Calculated properties

* H₂S adsorption on fluorinated bixbyite Y₂O₃(111), F coverage 9.3 nm⁻², undissociated, 0.52 molecules/nm²: r2SCAN+rVV10 (remark: not checked against measurements; one of several forms of this termination; at best metastable, as a reacted form is lower in r2SCAN+rVV10) ΔE_ads (negative means binding) -0.54 eV
* fragmentation of adsorbed CH₃CH into CH₃ and CH adspecies on Al-terminated Al₃Ta(110): r2SCAN+rVV10//rev-vdW-DF2 (remark: not checked against measurements) energy change of the surface reaction, each species adsorbed on its own 0.24 eV
* single C atom inserted into amorphous Ta₃₆Si₁₄N₅₀, in one cell, at the highest saddle of the easiest endless path, with nearby atoms Si 1.84, Ta 2.03, Ta 2.11, Ta 2.37 Å away, without zero-point energy: r²SCAN (remark: not checked against measurements; for H in metallic glasses such barriers are mostly above the measured ones; a learned potential made the glass) activation energy of permeation (per atom, from diamond) 2.77 eV, activation energy for diffusion 2.73 eV
* clean W(110), reaction Hf(MeCp)2Me(OMe) → Hf(MeCp)2(OMe)* + Me* (Hf(MeCp)2Me(OMe) = methoxo(methyl)bis(methylcyclopentadienyl)hafnium) at a full inhibitor layer of butylphosphonic acid (bound by BuPO3H2 → PC4H10O3* + ½ H2; 5.4 per nm²), less one molecule per cell,, 1.48 nm² surface unit cell: r2SCAN+rVV10 (remark: not checked against measurements; from a constrained structure, not a true saddle; the inhibitors move aside, over an unknown barrier; the reference layer relaxed to a lower form) apparent activation energy relative to the separated reactants 5.75 eV, barrier height measured from the adsorbed state 6.40 eV, change in transition-state energy due to the inhibitor (inhibited − uninhibited, most favorable site on each) 8.84 eV
* the gas-phase dissociation SeMe(SiH3) → SeMe + SiH3: B2GP-PLYP-D3(BJ)//ωB97X-D3(BJ) (remark: not checked against measurements) bond strength (BDE, 0 K) 3.10 eV
* amorphous SiO2 with 4.1 OH per nm², etch step (*O)2SiF2 + H2S(g) → (*O)SiF2(SH) + *OH (H2S breaking the Si-O back bond; once the site has reacted with 1 HF), at the Si that starts bonded to F at 1.57, F at 1.58, O at 1.60 and O at 1.61 Å, whose 1.61 Å bond breaks, 1.45 nm² cell: HSE06-D3(BJ)//r2SCAN+rVV10 with a ωB97M-V cluster correction (remark: r2SCAN+rVV10 missed its lab check on barriers; one patch of a glass that a learned potential made; one site of one small amorphous model; the surface is metastable, as it has a lower form) barrier height ΔE‡ above the adsorbed pre-reaction complex 1.89 eV, E_TS (relative to separated reactants) 1.47 eV, reverse barrier height 1.14 eV
* tetragonal (P42/nmc) Hf0.5Zr0.5O2, clamped to the polar phase's (111) plane at -3% biaxial strain, in its own lowest orientation, one quasi-random Hf16Zr16O64 cell: LDA (remark: not checked against measurements; the tetragonal cell is distorted, and is tetragonal only on average) pseudocubic lattice parameter, shortest axis 5.066 Å, length of the middle pseudocubic axis 5.089 Å, longest edge of the pseudocubic cell 5.262 Å
* diamond (C), Pd at an interstitial site, minimum-energy geometry along the jump path: GGA-PBEsol (remark: the same calculation in r2SCAN missed its lab check) lowest eigenvalue of the elastic dipole tensor in charge state 0 (positive for lattice expansion) 43.4 eV, intermediate eigenvalue of the elastic dipole tensor in charge state 0 (positive for lattice expansion) 55.1 eV, elastic dipole tensor, max. principal value (q = 0, > 0 for expansion) 93.8 eV
* gaseous Rh(iPr-amd)⁺, doublet, cation of: (N,N'-diisopropylacetamidinato)rhodium: ωB97X-D3(BJ) E_ZPE 6.667 eV
* Al(CH3)3 on a clean TaC(100) slab, undissociated, 0.78 molecules/nm²: rev-vdW-DF2 (remark: the same calculation in r2SCAN+rVV10 missed its lab check; counts from the monomer, though the vapour can be largely dimers) ΔE_ads (negative means binding) -1.90 eV
* N₂H₄* + Cl* -> NH₂NH* + HCl* on Mo (110): r2SCAN+rVV10//rev-vdW-DF2 (remark: not checked against measurements) energy change of the surface reaction, each species adsorbed on its own 1.34 eV
* polar orthorhombic HfO₂ (Pca2₁), H at an interstitial site, N↑ − N↓ equivalent to 0 μB at q = +1 and 1 μB at q = 0: HSE (remark: one charge is never the lowest (negative U); from an extrapolated curve; such barriers missed their lab check, and real ones can be far lower) classical electron capture barrier at charge +1 from the configuration coordinate diagram 0.10 eV, ΔE_b for e⁻ capture (Marcus), initial charge state +1 0.12 eV, classical barrier to hole trapping by the defect in charge state 0, from configuration-coordinate curves 2.05 eV